| formula | space group | method | result |
|---|---|---|---|
| Br2Cs2Se2U | I4/mmm | r2SCAN+rVV10 | spacing between the uppermost valence band and the next one of like spin 0.04 eV |
| AuScZn2 | F-43m | r²SCAN | N(EF) 0.39 per eV per atom |
| H2KO4Sb2Te2 | R-3 | r²SCAN | formation energy per atom -1.1 eV per atom |
| AgF6RbTi | P312 | r²SCAN | electric field gradient Vzz at Ti 0.51 ×10²¹ V/m²; asymmetry parameter η of the Ti EFG tensor 0.00; Ti NQCC (absolute value) 3.04 MHz; highest Ti NQR frequency 0.651 MHz; electric field gradient Vzz at F 4.28 ×10²¹ V/m²; asymmetry parameter η of the F EFG tensor 0.51 |
| C7H13CoN12 | P-1 | r2SCAN+rVV10 shifted to the HSE06 gap | RI (long-wavelength limit) 1.87; ε∞ 3.49; refractive index at 589 nm 1.93; long-wavelength Δn 0.248; refractive-index anisotropy at 589 nm 0.294; Abbe number 19 |
| H2KO3PS | Cm | r²SCAN | number of electrons in occupied 3p states per K atom 6.0; barycentre of the filled part of the K 3p band referenced to the valence band edge Ev -11.83 eV; number of electrons in occupied 1s states per H atom 0.4; barycentre of the filled part of the H 1s band referenced to the valence band edge Ev -8.44 eV; number of electrons in occupied 3p states per P atom 1.3; barycentre of the filled part of the P 3p band referenced to the valence band edge Ev -5.80 eV |
| CaFS2Sb | P4/nmm | r2SCAN+rVV10 | nearest-neighbour bond length d(Ca–F) 2.34 Å; nearest-neighbour bond length d(Sb–S) 2.39 Å |
| BaCu3Zn | P21/m | r²SCAN | theoretical bandgap 0.0 eV |
| TaAu3 | P4/mmm | r²SCAN | theoretical E_gap with SO coupling 0.00 eV |
| Ag2BaBr8Ce | P-1 | r2SCAN+rVV10 | electric field gradient Vzz at Ag -9.35 ×10²¹ V/m²; asymmetry parameter η of the Ag EFG tensor 0.57; electric field gradient Vzz at Ba 8.43 ×10²¹ V/m²; asymmetry parameter η of the Ba EFG tensor 0.51; Ba NQCC (absolute value) 48.1 MHz; highest Ba NQR frequency 25.1 MHz |
| Mn2Ni15Sc2 | R-3m | r²SCAN | number of electrons in occupied 3d states per Sc atom 1.8; mean energy of the filled scandium 3d states measured from the Fermi level -2.48 eV; number of electrons in occupied 3d states per Mn atom 5.6; mean energy of the filled manganese 3d states measured from the Fermi level -2.93 eV; number of electrons in occupied 3d states per Ni atom 8.8; mean energy of the filled nickel 3d states measured from the Fermi level -2.17 eV |
| Rh2ZnB | R3m | r²SCAN | average net Bader charge per Rh atom -0.28 e; average net Bader charge per Zn atom 0.36 e; average net Bader charge per B atom 0.20 e |